When the reaction Si-H* + SiCl4 → Si-SiCl3* + HCl (ligand exchange on a hydrogen-ended surface) on Si(111), with one H on each top Si atom (1.15 nm² cell) is calculated with HSE06-D3(BJ)//r2SCAN+rVV10 with a ωB97M-V cluster correction (remark: not checked against measurements), the energy change on reactant adsorption (adsorbed minus separated) is -0.38 eV, the reaction energy from separated reactants to separated products is 0.43 eV, the E(adsorbed products before desorption) − E(separated reactants) is 0.22 eV and the desorption energy E$_{des}$ of the gaseous product is 0.21 eV.